| Formula | Case | Theory | Remark | Result |
|---|---|---|---|---|
| layered hexagonal (held flat) AlN with Si on 4.17% of the cation sites and C on 4.17% of the anion sites | stress-free, one quasi-random Al46Si2C2N46 cell | LDA | not checked against measurements | lattice constant a 3.272 Å; lattice constant c 4.121 Å |
| layered hexagonal (held flat) ZnO with Na on 4.17% of the cation sites and Ga on 4.17% of the cation sites | stress-free, one quasi-random Zn44Na2Ga2O48 cell | r²SCAN | not checked against measurements | lattice constant a 3.431 Å; lattice constant c 4.456 Å |
| SrO:Mg (rock salt, 1 Mg_Sr in 16 f.u.) | stress-free, space group R3m, pseudocubic axes a ≤ b ≤ c | PBEsol | not checked against measurements | lattice constant a 5.094 Å; lattice constant b 5.094 Å; lattice constant c 5.094 Å; volume per formula unit 33.05 Å³; largest deviation of a cell angle from 90° 0.1 degrees |
| La,H-codoped polar orthorhombic Hf0.5Zr0.5O2 (Pca2₁) with La on 6.25% of cation sites and H on 3.12% of anion sites | stress-free, one quasi-random Hf15Zr15La2O62H2 cell | r²SCAN | not checked against measurements | lattice constant a 5.292 Å; lattice constant b 5.081 Å; lattice constant c 5.115 Å |
| AlN:Ga,La (12.5 and 12.5 cat%, respectively), layered hexagonal structure with the layers fixed flat | stress-free, one quasi-random Al36Ga6La6N48 cell | LDA | not checked against measurements | lattice constant a 3.390 Å; lattice constant c 4.417 Å |
| Ruddlesden-Popper Ba4Zr3O10 | (001) film at 0% biaxial strain, space group I4/mmm, the ideal Ruddlesden-Popper cell's axes a ≤ b | r2SCAN+rVV10 | not checked against measurements | lattice constant a 4.193 Å; lattice constant b 4.193 Å; lattice constant c 30.173 Å; volume per formula unit 265.23 Å³; mean bond angle at the anions that join octahedra 179.2 degrees |
| Zr-substituted Ruddlesden-Popper Sr5Ti4O13 (2 Zr on Ti sites per 2 f.u.) | lowest arrangement found, stress-free, space group Cc, the ideal Ruddlesden-Popper cell's axes a ≤ b | PBEsol | not checked against measurements | lattice constant a 3.937 Å; lattice constant b 3.937 Å; lattice constant c 36.209 Å; volume per formula unit 280.57 Å³; mean bond angle at the anions that join octahedra 168.4 degrees; largest deviation of a cell angle from 90° 0.1 degrees |
| Sr/Si co-doped zinc-blende AlN (4.17% Sr and 4.17% Si, as fractions of cation sites) | stress-free, one quasi-random Al44Sr2Si2N48 cell | r²SCAN | not checked against measurements | lattice constant a 4.409 Å |
| Be/Zr co-doped zinc-blende GaN (4.17% Be and 4.17% Zr, as fractions of cation sites) | stress-free, one quasi-random Ga44Be2Zr2N48 cell | LDA | not checked against measurements | lattice constant a 4.458 Å |
| cation-codoped polar orthorhombic HfO2 containing La (6.25% of cation sites) and V (6.25% of cation sites) | stress-free, one quasi-random Hf28La2V2O64 cell | r2SCAN+rVV10 | not checked against measurements | lattice constant a 5.290 Å; lattice constant b 5.044 Å; lattice constant c 5.085 Å |
| zinc blende Al0.75Sc0.25N with Mg on 4.17% of the cation sites and Si on 4.17% of the cation sites | stress-free, one quasi-random Al32Sc12Si2Mg2N48 cell | r²SCAN | not checked against measurements | lattice constant a 4.500 Å |
| perovskite-type NaTaO3 | (110) film at 0% biaxial strain, space group P-1, pseudocubic axes a ≤ b | PBEsol | not checked against measurements | lattice constant a 3.888 Å; lattice constant b 3.895 Å; lattice constant c 3.890 Å; volume per formula unit 58.91 Å³; mean bond angle at the anions that join octahedra 158.2 degrees; largest deviation of a cell angle from 90° 0.3 degrees |
| layered hexagonal (held flat) AlN with Mg on 16.7% of the cation sites and Zr on 16.7% of the cation sites | clamped to the wurtzite phase's (0001) plane at -3% biaxial strain, one quasi-random Al32Mg8Zr8N48 cell | r2SCAN+rVV10 | not checked against measurements | lattice constant a 3.146 Å; lattice constant c 4.751 Å |
| wurtzite GaN with Cr on 25% of the cation sites | stress-free, one quasi-random Ga36Cr12N48 cell | HSE06 | not checked against measurements; an electronic state is unsure | lattice constant a 3.214 Å; lattice constant c 5.120 Å |
| GaN in the flat-layer P6_3/mmc-type hexagonal structure (planarity imposed), 16.7% of cation sites occupied by In | clamped to the wurtzite phase's (0001) plane at +1% biaxial strain, one quasi-random Ga40In8N48 cell | r²SCAN | not checked against measurements | lattice constant a 3.276 Å; lattice constant c 5.119 Å |
| AlN in the layered hexagonal phase constrained to stay flat, with As replacing 4.17% of the anions | stress-free, Al48N46As2 cell | PBEsol | not checked against measurements | lattice constant a 3.374 Å; lattice constant c 4.128 Å |